compound, symmetry, case, functional, remark, result
O6ScWY, P-31c, p-type transport, HSE06+SOC, -, highest power factor over relaxation time (300 K) 26 ×10¹⁰ W/(m K² s); highest power factor over relaxation time (600 K) 32 ×10¹⁰ W/(m K² s); highest power factor over relaxation time (900 K) 32 ×10¹⁰ W/(m K² s)
Li2SeO4·H2O, P21, electron transport, HSE06+SOC, -, highest power factor over relaxation time (300 K) 3.3 ×10¹⁰ W/(m K² s); highest power factor over relaxation time (600 K) 9.1 ×10¹⁰ W/(m K² s); highest power factor over relaxation time (900 K) 16 ×10¹⁰ W/(m K² s)
AlLiMo2O8, P-1, p-type transport, HSE06+SOC, "The holes are so heavy that they may hop rather than move in bands, which the calculation assumes", highest power factor over relaxation time (300 K) 9.1 ×10¹⁰ W/(m K² s); highest power factor over relaxation time (600 K) 11 ×10¹⁰ W/(m K² s); highest power factor over relaxation time (900 K) 12 ×10¹⁰ W/(m K² s)
KCuO2, Cmcm, holes, r2SCAN+SOC, "The undoped crystal's own electrons and holes change the coefficient by 10 μV/K or more up to 10¹⁸ per cm³ at 900 K, and the second set's often at heavier doping and lower temperature too. Those values hang on the gap, and on giving electrons and holes the same relaxation time. r2SCAN usually makes a gap too narrow. HSE06 gives these bands a gap of 2.97 eV", highest power factor over relaxation time (300 K) 21 ×10¹⁰ W/(m K² s); highest power factor over relaxation time (600 K) 37 ×10¹⁰ W/(m K² s); highest power factor over relaxation time (900 K) 46 ×10¹⁰ W/(m K² s)
As4Sn3, P-43m, electron transport, r2SCAN+SOC, "The undoped crystal's own electrons and holes change the coefficient by 10 μV/K or more up to 10¹⁸ per cm³ at 900 K, and the second set's often at heavier doping and lower temperature too. Those values hang on the gap, and on giving electrons and holes the same relaxation time. r2SCAN usually makes a gap too narrow. HSE06 gives these bands a gap of 1.09 eV", highest power factor over relaxation time (300 K) 9.2 ×10¹⁰ W/(m K² s); highest power factor over relaxation time (600 K) 33 ×10¹⁰ W/(m K² s); highest power factor over relaxation time (900 K) 66 ×10¹⁰ W/(m K² s)
CuInSTe, Cc, electron transport, HSE06+SOC, -, "highest power factor over relaxation time (with a coefficient of at least 100 microvolt per K, 600 K) 3.7 ×10¹⁰ W/(m K² s); highest power factor over relaxation time (with a coefficient of at least 100 microvolt per K, 900 K) 8.1 ×10¹⁰ W/(m K² s)"
Ag2GeHgS4, Pc, electron transport, r2SCAN+SOC, "The undoped crystal's own electrons and holes change the coefficient by 10 μV/K or more up to 10¹⁸ per cm³ at 900 K, and the second set's often at heavier doping and lower temperature too. Those values hang on the gap, and on giving electrons and holes the same relaxation time. r2SCAN usually makes a gap too narrow. HSE06 gives these bands a gap of 1.54 eV", highest power factor over relaxation time (300 K) 1.4 ×10¹⁰ W/(m K² s); highest power factor over relaxation time (600 K) 3.9 ×10¹⁰ W/(m K² s); highest power factor over relaxation time (900 K) 6.9 ×10¹⁰ W/(m K² s)
BiO3Sb, Pnnm, electron transport, HSE06+SOC, -, highest power factor over relaxation time (300 K) 8.7 ×10¹⁰ W/(m K² s); highest power factor over relaxation time (600 K) 19 ×10¹⁰ W/(m K² s); highest power factor over relaxation time (900 K) 27 ×10¹⁰ W/(m K² s)